Relaxed structures from a DFT study of Pd on Mo's site at the 1/2⟨111⟩ 71° mixed dislocation in Mo (Im-3m)

They can include metastable forms and reference structures, such as a clean host or a free molecule. Learned potentials proposed many of the starting structures, and made any amorphous part.

The defect in the dipole's cell (Mo608Pd), relaxed in PBEsol with the first 426 atoms held:
609
Lattice="37.2058 0 -0.4518 1.2365 31.0146 0.4354 0 0 8.1315" pbc="T T T"
Mo 36.503 13.11 -0.17
Mo 32.739 15.192 -0.154
Mo 25.064 1.937 -0.149
Mo 32.927 1.933 -0.083
Mo 28.993 4.07 -0.117
Mo 36.82 4.25 -0.085
Mo 21.181 4.267 -0.144
Mo 25.13 6.333 -0.12
Mo 32.86 6.316 -0.112
Mo 17.371 6.608 -0.111
Mo 28.992 8.49 -0.117
Mo 36.648 8.634 -0.127
Mo 21.357 8.67 -0.1
Mo 32.789 10.741 -0.128
Mo 25.204 10.775 -0.101
Mo 28.992 12.929 -0.115
Mo 21.506 13.174 -0.055
Mo 25.257 15.262 -0.067
Mo 13.905 9.036 0.001
Mo 17.725 11.089 -0.047
Mo 21.602 17.72 0.013
Mo 25.364 19.785 -0.009
Mo 10.41 11.468 0.111
Mo 25.914 24.302 0.098
Mo 22.092 26.64 0.133
Mo 6.924 9.01 0.228
Mo 2.95 15.581 0.2
Mo 26.207 28.594 0.22
Mo 22.271 30.952 0.219
Mo 3.434 6.584 0.337
Mo 3.089 11.046 0.273
Mo 30.236 26.26 0.323
Mo 30.23 30.675 0.32
Mo 3.693 2.279 0.429
Mo 7.634 4.643 0.438
Mo 34.261 28.602 0.422
Mo 38.205 30.953 0.424
Mo 34.562 24.32 0.545
Mo 11.747 2.535 0.604
Mo 19.779 2.158 0.719
Mo 15.888 4.507 0.737
Mo 11.963 6.821 0.708
Mo 35.222 15.301 0.719
Mo 35.098 19.82 0.652
Mo 31.366 21.813 0.748
Mo 27.685 1.873 0.775
Mo 35.569 2.031 0.842
Mo 31.592 4.093 0.797
Mo 23.794 4.17 0.767
Mo 27.705 6.286 0.785
Mo 35.445 6.386 0.794
Mo 19.969 6.503 0.786
Mo 31.546 8.502 0.784
Mo 23.896 8.584 0.795
Mo 16.336 8.886 0.841
Mo 27.727 10.72 0.792
Mo 35.31 10.815 0.764
Mo 20.198 10.967 0.831
Mo 31.505 12.939 0.774
Mo 23.987 13.062 0.827
Mo 27.742 15.172 0.808
Mo 31.481 17.376 0.753
Mo 27.792 19.628 0.838
Mo 20.321 15.509 0.894
Mo 24.059 17.587 0.887
Mo 24.305 22.133 0.948
Mo 9.275 9.206 1.041
Mo 12.848 11.391 0.952
Mo 1.182 26.657 0.961
Mo 5.542 11.198 1.137
Mo 1.664 17.777 1.082
Mo 28.678 24.198 1.081
Mo 24.753 26.512 1.052
Mo 20.862 28.861 1.069
Mo 24.936 30.825 1.146
Mo 6.079 6.699 1.244
Mo 1.978 8.735 1.219
Mo 1.771 13.242 1.159
Mo 28.894 28.484 1.185
Mo 2.253 4.361 1.279
Mo 32.871 30.719 1.268
Mo 2.436 0.066 1.365
Mo 6.379 2.417 1.367
Mo 33.007 26.376 1.351
Mo 36.948 28.74 1.36
Mo 10.405 4.759 1.465
Mo 37.551 19.973 1.516
Mo 37.207 24.435 1.452
Mo 18.37 0.067 1.57
Mo 22.428 2.039 1.639
Mo 14.434 2.425 1.569
Mo 37.691 15.438 1.589
Mo 33.953 17.482 1.607
Mo 33.717 22.009 1.561
Mo 30.302 1.872 1.702
Mo 26.396 4.1 1.68
Mo 34.199 4.157 1.712
Mo 18.549 4.379 1.656
Mo 30.28 6.28 1.691
Mo 22.553 6.41 1.687
Mo 14.726 6.717 1.691
Mo 26.442 8.519 1.693
Mo 34.1 8.553 1.686
Mo 18.83 8.77 1.719
Mo 30.258 10.707 1.687
Mo 22.694 10.862 1.719
Mo 26.483 12.975 1.71
Mo 34.012 13.005 1.66
Mo 30.241 15.144 1.683
Mo 30.231 19.551 1.678
Mo 15.277 11.234 1.798
Mo 19.039 13.299 1.776
Mo 22.786 15.382 1.77
Mo 26.517 17.452 1.752
Mo 22.916 19.93 1.836
Mo 26.736 21.983 1.788
Mo 11.562 9.219 1.891
Mo 23.269 24.411 1.9
Mo 7.973 11.368 1.982
Mo 4.231 13.387 2.03
Mo 27.464 26.366 2.005
Mo 23.527 28.731 1.992
Mo 0.83 6.478 2.149
Mo 4.482 8.855 2.097
Mo 0.609 10.919 2.105
Mo 27.591 30.718 2.084
Mo 1.02 2.149 2.216
Mo 4.919 4.491 2.198
Mo 8.834 6.815 2.218
Mo 31.571 28.487 2.169
Mo 35.532 30.827 2.206
Mo 9.07 2.532 2.331
Mo 31.807 24.203 2.282
Mo 35.722 26.528 2.302
Mo 36.159 22.164 2.403
Mo 17.114 2.289 2.507
Mo 13.177 4.653 2.495
Mo 36.503 13.11 2.54
Mo 36.41 17.632 2.47
Mo 32.668 19.651 2.517
Mo 25.064 1.937 2.562
Mo 32.927 1.933 2.628
Mo 28.993 4.07 2.593
Mo 36.82 4.25 2.625
Mo 21.181 4.267 2.567
Mo 25.13 6.333 2.59
Mo 32.86 6.316 2.599
Mo 17.371 6.608 2.6
Mo 28.992 8.49 2.594
Mo 36.648 8.634 2.584
Mo 21.357 8.67 2.61
Mo 32.789 10.741 2.583
Mo 25.204 10.775 2.61
Mo 28.992 12.929 2.596
Mo 32.739 15.192 2.556
Mo 25.257 15.262 2.644
Mo 28.991 17.365 2.607
Mo 29.079 21.8 2.609
Mo 13.905 9.036 2.712
Mo 17.725 11.089 2.663
Mo 21.506 13.174 2.656
Mo 21.602 17.72 2.723
Mo 25.364 19.785 2.702
Mo 2.414 28.87 2.735
Mo 10.41 11.467 2.822
Mo 25.915 24.302 2.808
Mo 22.092 26.64 2.843
Mo 6.924 9.01 2.939
Mo 2.95 15.581 2.911
Mo 26.207 28.594 2.931
Mo 22.271 30.952 2.93
Mo 3.434 6.584 3.047
Mo 3.089 11.046 2.983
Mo 30.236 26.26 3.034
Mo 30.23 30.675 3.031
Mo 3.693 2.279 3.139
Mo 7.634 4.643 3.148
Mo 34.261 28.602 3.132
Mo 38.205 30.953 3.135
Mo 11.747 2.535 3.315
Mo 34.562 24.32 3.256
Mo 19.779 2.158 3.43
Mo 15.888 4.507 3.448
Mo 11.963 6.821 3.419
Mo 35.222 15.301 3.429
Mo 35.098 19.82 3.363
Mo 27.685 1.873 3.485
Mo 31.592 4.093 3.508
Mo 23.794 4.17 3.477
Mo 27.705 6.286 3.495
Mo 35.445 6.386 3.505
Mo 19.969 6.503 3.497
Mo 31.546 8.502 3.495
Mo 23.896 8.584 3.505
Mo 27.727 10.72 3.502
Mo 35.31 10.815 3.475
Mo 20.198 10.967 3.542
Mo 31.505 12.939 3.485
Mo 23.987 13.062 3.537
Mo 27.742 15.172 3.518
Mo 31.481 17.376 3.464
Mo 27.792 19.628 3.548
Mo 31.366 21.813 3.458
Mo 35.569 2.031 3.553
Mo 16.336 8.886 3.552
Mo 20.321 15.509 3.605
Mo 24.059 17.587 3.598
Mo 12.848 11.391 3.662
Mo 24.305 22.133 3.658
Mo 1.182 26.657 3.671
Mo 9.274 9.205 3.752
Mo 5.542 11.198 3.848
Mo 1.664 17.777 3.792
Mo 28.677 24.197 3.791
Mo 24.753 26.512 3.762
Mo 20.862 28.861 3.78
Mo 1.978 8.735 3.929
Mo 1.771 13.242 3.869
Mo 28.894 28.484 3.895
Mo 24.936 30.825 3.857
Mo 2.253 4.361 3.99
Mo 6.079 6.699 3.954
Mo 32.871 30.719 3.978
Mo 2.436 0.066 4.075
Mo 6.379 2.417 4.078
Mo 33.007 26.376 4.062
Mo 36.948 28.74 4.071
Mo 10.405 4.759 4.176
Mo 37.551 19.973 4.227
Mo 37.207 24.435 4.163
Mo 18.37 0.067 4.28
Mo 22.428 2.039 4.349
Mo 14.434 2.425 4.279
Mo 37.691 15.438 4.299
Mo 33.953 17.482 4.318
Mo 33.717 22.009 4.271
Mo 30.302 1.872 4.413
Mo 26.396 4.1 4.39
Mo 34.199 4.157 4.423
Mo 18.549 4.379 4.367
Mo 30.28 6.28 4.402
Mo 22.553 6.41 4.398
Mo 14.726 6.717 4.402
Mo 26.442 8.519 4.404
Mo 34.1 8.553 4.396
Mo 18.83 8.77 4.429
Mo 30.258 10.707 4.397
Mo 22.694 10.862 4.429
Mo 26.483 12.975 4.42
Mo 34.012 13.005 4.37
Mo 30.241 15.144 4.393
Mo 30.231 19.551 4.388
Mo 15.277 11.234 4.509
Mo 19.039 13.299 4.487
Mo 22.786 15.382 4.48
Mo 26.517 17.452 4.462
Mo 22.916 19.93 4.547
Mo 26.736 21.983 4.498
Mo 11.562 9.219 4.602
Mo 23.269 24.411 4.61
Mo 7.973 11.368 4.693
Mo 4.231 13.387 4.741
Mo 27.464 26.366 4.715
Mo 23.527 28.731 4.703
Mo 4.482 8.855 4.808
Mo 0.609 10.919 4.816
Mo 27.591 30.718 4.794
Mo 1.02 2.149 4.926
Mo 4.919 4.491 4.909
Mo 0.83 6.478 4.86
Mo 8.834 6.815 4.928
Mo 31.571 28.487 4.879
Mo 35.532 30.827 4.917
Mo 9.07 2.532 5.041
Mo 31.806 24.204 4.992
Mo 35.722 26.528 5.012
Mo 36.159 22.164 5.113
Mo 17.114 2.289 5.218
Mo 13.177 4.653 5.205
Mo 36.41 17.632 5.18
Mo 32.668 19.651 5.228
Mo 25.064 1.937 5.272
Mo 32.927 1.933 5.338
Mo 28.993 4.07 5.304
Mo 36.82 4.25 5.336
Mo 21.181 4.267 5.277
Mo 25.13 6.333 5.301
Mo 32.86 6.316 5.309
Mo 17.371 6.608 5.31
Mo 28.992 8.49 5.304
Mo 36.648 8.634 5.294
Mo 21.357 8.67 5.321
Mo 32.788 10.741 5.293
Mo 25.204 10.775 5.32
Mo 28.992 12.929 5.307
Mo 36.503 13.11 5.251
Mo 32.739 15.192 5.267
Mo 28.991 17.365 5.318
Mo 29.079 21.8 5.319
Mo 13.905 9.036 5.422
Mo 17.725 11.089 5.374
Mo 21.506 13.174 5.366
Mo 25.257 15.262 5.354
Mo 21.602 17.721 5.434
Mo 25.364 19.785 5.412
Mo 2.414 28.87 5.445
Mo 10.41 11.467 5.532
Mo 25.914 24.302 5.519
Mo 6.924 9.01 5.649
Mo 2.95 15.581 5.621
Mo 22.092 26.64 5.554
Mo 26.207 28.594 5.641
Mo 22.271 30.952 5.64
Mo 3.089 11.046 5.694
Mo 30.235 26.26 5.744
Mo 30.23 30.675 5.741
Mo 3.693 2.279 5.85
Mo 3.434 6.584 5.758
Mo 34.261 28.602 5.843
Mo 38.205 30.953 5.845
Mo 7.634 4.642 5.859
Mo 11.747 2.535 6.025
Mo 34.561 24.32 5.966
Mo 19.779 2.158 6.14
Mo 11.963 6.821 6.129
Mo 35.222 15.301 6.14
Mo 35.098 19.82 6.073
Mo 27.685 1.873 6.196
Mo 31.592 4.093 6.218
Mo 23.794 4.17 6.188
Mo 15.888 4.507 6.158
Mo 27.705 6.286 6.206
Mo 35.445 6.386 6.215
Mo 19.969 6.503 6.207
Mo 31.546 8.502 6.205
Mo 23.896 8.584 6.216
Mo 27.727 10.72 6.213
Mo 35.31 10.815 6.185
Mo 31.505 12.939 6.195
Mo 23.987 13.062 6.248
Mo 27.742 15.172 6.229
Mo 31.481 17.376 6.174
Mo 31.366 21.813 6.169
Mo 35.569 2.031 6.263
Mo 16.336 8.886 6.262
Mo 20.198 10.967 6.252
Mo 20.321 15.509 6.315
Mo 24.059 17.587 6.308
Mo 27.792 19.628 6.259
Mo 12.848 11.39 6.373
Mo 24.305 22.133 6.369
Mo 1.182 26.657 6.382
Mo 9.274 9.206 6.463
Mo 1.664 17.777 6.503
Mo 28.677 24.197 6.502
Mo 24.753 26.512 6.473
Mo 20.862 28.861 6.49
Mo 1.978 8.735 6.64
Mo 5.542 11.198 6.558
Mo 1.771 13.242 6.58
Mo 28.894 28.484 6.606
Mo 24.936 30.826 6.567
Mo 2.253 4.361 6.7
Mo 6.079 6.699 6.665
Mo 32.871 30.719 6.689
Mo 2.436 0.066 6.786
Mo 6.379 2.417 6.789
Mo 33.007 26.376 6.772
Mo 36.948 28.74 6.781
Mo 10.405 4.758 6.887
Mo 37.551 19.973 6.937
Mo 37.207 24.435 6.873
Mo 18.37 0.067 6.991
Mo 14.434 2.425 6.99
Mo 37.691 15.438 7.009
Mo 33.953 17.482 7.028
Mo 33.717 22.009 6.981
Mo 30.302 1.872 7.124
Mo 22.428 2.039 7.06
Mo 26.396 4.1 7.101
Mo 34.199 4.157 7.134
Mo 18.549 4.379 7.078
Mo 30.28 6.28 7.113
Mo 22.553 6.41 7.109
Mo 14.726 6.717 7.113
Mo 26.442 8.519 7.115
Mo 34.1 8.553 7.107
Mo 18.83 8.77 7.14
Mo 30.258 10.707 7.108
Mo 22.694 10.862 7.14
Mo 26.483 12.975 7.131
Mo 34.012 13.005 7.081
Mo 30.241 15.144 7.104
Mo 30.231 19.551 7.098
Mo 15.277 11.234 7.22
Mo 19.039 13.299 7.198
Mo 22.786 15.382 7.191
Mo 26.517 17.452 7.172
Mo 26.736 21.983 7.208
Mo 11.562 9.219 7.313
Mo 22.916 19.93 7.257
Mo 23.269 24.411 7.32
Mo 7.973 11.368 7.404
Mo 27.464 26.366 7.425
Mo 23.527 28.731 7.413
Mo 4.482 8.855 7.519
Mo 0.609 10.919 7.527
Mo 4.231 13.387 7.452
Mo 27.591 30.718 7.504
Mo 1.02 2.149 7.637
Mo 4.919 4.491 7.62
Mo 0.83 6.478 7.571
Mo 8.834 6.815 7.639
Mo 31.571 28.487 7.589
Mo 35.532 30.827 7.627
Mo 31.807 24.204 7.702
Mo 35.722 26.528 7.722
Mo 9.07 2.532 7.752
Mo 36.159 22.164 7.823
Mo 17.114 2.289 7.929
Mo 13.177 4.653 7.916
Mo 36.41 17.632 7.89
Mo 32.668 19.651 7.938
Mo 28.991 17.365 8.028
Mo 29.078 21.8 8.029
Mo 2.414 28.87 8.156
Mo 14.124 13.566 0.037
Mo 17.856 15.637 0.018
Mo 10.399 15.875 0.106
Mo 21.81 22.249 0.07
Mo 6.689 13.537 0.182
Mo 7.771 0.299 0.522
Mo 15.706 0.194 0.642
Mo 16.582 13.432 0.902
Mo 5.073 28.986 0.947
Mo 9.161 13.643 1.036
Mo 12.898 15.849 0.98
Mo 16.653 17.958 0.962
Mo 9.137 18.079 1.012
Mo 20.442 20.052 0.958
Mo 5.335 20.205 1.024
Mo 12.937 20.257 0.985
Mo 1.456 22.284 1.022
Mo 16.746 22.434 0.99
Mo 9.045 22.517 0.989
Mo 20.671 24.515 1.003
Mo 5.199 24.632 0.994
Mo 12.961 24.776 0.986
Mo 16.845 26.846 1.021
Mo 9.05 26.925 0.988
Mo 12.955 29.141 1.013
Mo 5.419 15.718 1.071
Mo 10.411 0.343 1.468
Mo 19.135 17.845 1.843
Mo 11.65 13.654 1.893
Mo 7.902 15.825 1.944
Mo 15.385 15.756 1.854
Mo 11.65 18.089 1.903
Mo 15.437 20.242 1.889
Mo 7.854 20.277 1.916
Mo 19.285 22.348 1.89
Mo 3.993 22.384 1.914
Pd 11.653 22.528 1.906
Mo 7.781 24.702 1.899
Mo 15.511 24.684 1.908
Mo 3.822 26.768 1.873
Mo 19.46 26.752 1.932
Mo 11.649 26.946 1.904
Mo 7.714 29.086 1.872
Mo 15.578 29.082 1.935
Mo 4.139 17.908 1.959
Mo 5.109 0.192 2.293
Mo 13.05 0.3 2.415
Mo 14.123 13.567 2.747
Mo 17.855 15.637 2.728
Mo 10.401 15.877 2.816
Mo 6.631 18.016 2.839
Mo 14.158 18.043 2.791
Mo 2.827 20.1 2.845
Mo 17.945 20.157 2.78
Mo 10.36 20.27 2.825
Mo 21.811 22.249 2.78
Mo 6.541 22.464 2.816
Mo 14.252 22.499 2.821
Mo 2.606 24.541 2.801
Mo 18.085 24.608 2.811
Mo 10.336 24.78 2.821
Mo 6.445 26.859 2.786
Mo 14.245 26.918 2.821
Mo 10.341 29.143 2.796
Mo 6.688 13.536 2.893
Mo 18.212 28.979 2.859
Mo 7.769 0.301 3.232
Mo 15.705 0.193 3.353
Mo 16.581 13.433 3.612
Mo 9.16 13.642 3.747
Mo 12.899 15.847 3.691
Mo 16.653 17.957 3.672
Mo 9.13 18.068 3.729
Mo 20.445 20.052 3.668
Mo 5.333 20.205 3.735
Mo 12.895 20.335 3.684
Mo 1.458 22.283 3.732
Mo 16.759 22.434 3.709
Mo 9.138 22.516 3.688
Mo 20.673 24.515 3.713
Mo 5.198 24.631 3.704
Mo 12.914 24.692 3.686
Mo 16.846 26.848 3.732
Mo 9.043 26.936 3.706
Mo 5.072 28.988 3.657
Mo 12.956 29.143 3.723
Mo 5.419 15.717 3.781
Mo 10.41 0.342 4.179
Mo 11.649 13.655 4.603
Mo 15.384 15.757 4.565
Mo 19.135 17.846 4.554
Mo 11.651 18.09 4.614
Mo 15.436 20.241 4.601
Mo 7.852 20.278 4.628
Mo 19.283 22.348 4.602
Mo 3.994 22.384 4.625
Mo 7.78 24.699 4.611
Mo 15.511 24.687 4.621
Mo 3.823 26.769 4.584
Mo 19.46 26.751 4.642
Mo 11.651 26.947 4.616
Mo 7.715 29.085 4.584
Mo 15.577 29.081 4.647
Mo 7.903 15.826 4.656
Mo 4.14 17.908 4.67
Mo 11.648 22.527 4.656
Mo 5.11 0.19 5.003
Mo 13.05 0.302 5.125
Mo 17.856 15.637 5.439
Mo 14.123 13.566 5.457
Mo 10.399 15.874 5.527
Mo 14.151 18.057 5.493
Mo 17.949 20.158 5.49
Mo 10.383 20.309 5.523
Mo 21.809 22.249 5.491
Mo 6.558 22.465 5.516
Mo 14.201 22.498 5.516
Mo 2.605 24.541 5.511
Mo 18.089 24.608 5.522
Mo 10.361 24.739 5.518
Mo 6.442 26.862 5.496
Mo 14.236 26.904 5.521
Mo 10.34 29.146 5.506
Mo 6.689 13.537 5.603
Mo 6.63 18.014 5.551
Mo 2.826 20.099 5.555
Mo 18.214 28.98 5.569
Mo 7.77 0.3 5.943
Mo 15.704 0.192 6.064
Mo 16.581 13.433 6.323
Mo 12.9 15.846 6.401
Mo 16.654 17.956 6.382
Mo 9.144 18.093 6.442
Mo 20.443 20.051 6.38
Mo 5.331 20.205 6.445
Mo 12.914 20.296 6.418
Mo 1.459 22.284 6.443
Mo 16.729 22.435 6.422
Mo 9.094 22.516 6.424
Mo 20.672 24.516 6.425
Mo 5.196 24.632 6.414
Mo 12.936 24.732 6.422
Mo 16.847 26.849 6.443
Mo 9.059 26.912 6.419
Mo 5.071 28.987 6.368
Mo 12.956 29.144 6.434
Mo 9.161 13.642 6.458
Mo 5.418 15.718 6.492
Mo 10.412 0.342 6.89
Mo 11.65 13.655 7.313
Mo 15.384 15.757 7.274
Mo 19.134 17.845 7.264
Mo 11.648 18.09 7.323
Mo 15.438 20.244 7.309
Mo 7.854 20.275 7.336
Mo 19.284 22.349 7.31
Mo 3.994 22.384 7.333
Mo 11.649 22.529 7.285
Mo 7.781 24.704 7.319
Mo 15.513 24.682 7.328
Mo 3.822 26.768 7.294
Mo 11.645 26.948 7.324
Mo 7.715 29.085 7.293
Mo 7.902 15.827 7.364
Mo 4.139 17.91 7.38
Mo 19.458 26.752 7.353
Mo 15.577 29.081 7.355
Mo 5.11 0.191 7.714
Mo 13.051 0.302 7.836
Mo 14.165 18.031 8.206
Mo 17.946 20.158 8.201
Mo 6.529 22.465 8.229
Mo 2.604 24.541 8.222
Mo 18.087 24.608 8.233
Mo 6.444 26.861 8.207
Mo 14.251 26.93 8.234
Mo 10.339 29.144 8.217
Mo 6.631 18.014 8.261
Mo 2.825 20.1 8.267
Mo 10.404 20.349 8.258
Mo 14.157 22.499 8.253
Mo 10.382 24.701 8.253
Mo 18.214 28.981 8.28
